| Compound | Symmetry | Case | Method | Remark | Result |
|---|---|---|---|---|---|
| InPS2Te2 | No. 5 | -2% biaxial strain in the (001) plane | DFT-LDA | - | calculated band gap 0.2 eV |
| AgP2BiS6 | - | sheet | HSE06+D3(BJ) | doubtful | ionization potential (IP) 6.9 eV |
| ordered InTe0.375Se0.25S0.375 | No. 99 | - | DFT-LDA | - | density of electronic states g(E) within roughly 0.4 eV on either side of the Fermi level 0.459 states/eV per atom |
| AgBiPCl | - | 2D sheet | DFT (r2SCAN) | - | calculated band gap 0.6 eV |
| FeNiBi2 | No. 65 | -2.4% uniaxial strain along [100] | MACE-MPA-0 (machine-learned potential) | - | cell volume per atom 20 Å³/atom |
| Mo3SnTe8 | Pmm2 | +4.5% shear strain between [100] and [001] | DFT-LDA | - | density of electronic states g(E) within roughly 0.4 eV on either side of the Fermi level 0.384 states/eV per atom; energy difference ΔE with respect to the unstrained lattice 6.296 meV per atom; τ 1.748 GPa |
| L10 NiZn | No. 123 | +2% biaxial strain in the (001) plane | PET-MAD-S 1.6 (machine-learned potential) | - | lowest optical phonon frequency at Γ (imaginary shown as negative) 234.2 1/cm |
| Si2GeO6 | No. 5 | +2.4% biaxial strain in the (001) plane, other dimensions held | B3LYP | - | calculated band gap 6.9 eV |
| IrNi5Cu2Al8 | No. 65 | - | DFT (PBE) | - | cell volume per atom 13 Å³/atom |
| Cd3SeTe2 | No. 44 | -1.5% biaxial strain in the (010) plane | DFT (PBEsol) | - | electron effective mass m* 0.05 m0 |
| Re3MoS5Se3 | No. 6 | - | PBE+D3(BJ) | - | cell volume per atom 18 Å³/atom |
| ZnCdHg2S2Te2 | P3m1 | -2% biaxial strain in the (0001) plane | DFT-LDA | - | unit-cell edge length a 4.164 Å; lattice parameter c 28.36 Å; mass per unit volume 7.005 g/cm^3; average nearest-neighbor distance 2.489 Å; smallest first-neighbour distance of sulfur 2.288 Å; maximum distance from S to its first-shell neighbors 2.557 Å |
| CsCl-type CuZr | - | - | DFT (PBEsol) | - | formation enthalpy -0.1 eV atom⁻¹ |
| In2AlB3As6 | P-6 | - | rev-vdW-DF2 | - | formation enthalpy 0.4 eV atom⁻¹ |
| AgCu2Sn | P3m1 | - | MACE-MPA-0 (machine-learned potential) | without LO-TO splitting | highest-frequency Γ mode without LO–TO splitting 202 1/cm |
| MoSn2 | No. 180 | - | HSE06@PBE | doubtful: the step to a band edge, which was taken from another method's bands, may not hold here | calculated lowest direct band-gap energy E_dir 0.760 eV |
| tetragonal SnP | - | -1% biaxial strain in the (001) plane | DFT (r2SCAN) | - | density of electronic states g(E) within roughly 0.2 eV on either side of the Fermi level 0.233 states/eV per atom; mean Fermi speed 14.18 10⁵ m/s |
| CeC3O6H3 | No. 160 | - | DFT-LDA | - | net magnetic moment μ 0.1 μB/atom |
| Y3Ni6Ga2 | No. 229 | - | DFT (PBE) | - | largest local magnetic moment (spin contribution) 0.000 μB |
| Cu3In2AlO6 | No. 12 | +3% biaxial strain in the (001) plane | DFT (PBEsol) | - | maximum distance from Al to its first-shell neighbors 2.049 Å; strain perpendicular to the (001) plane -2.811 % |
| La4Y2O9 | C2/m | +1% biaxial strain in the (001) plane | LAK | - | calculated band gap 4.4 eV |
| B2AsSb | No. 25 | - | DFT (r2SCAN) | - | mass per unit volume 5.723 g/cm^3; average nearest-neighbor distance 2.155 Å; unit-cell edge length a 3.548 Å; b 3.548 Å; lattice parameter c 15.10 Å; ⟨d⟩ from the B site to its 4 NNs 2.176 Å |
| Pb2MgMoO6 | No. 87 | -2% biaxial strain in the (001) plane | DFT (PBE) | - | electron effective mass m* 1.07 m0 |
| Hf2SSe2Te | P3m1 | at 2 GPa | PBE+D3(BJ) | - | cell volume per atom 23 Å³/atom |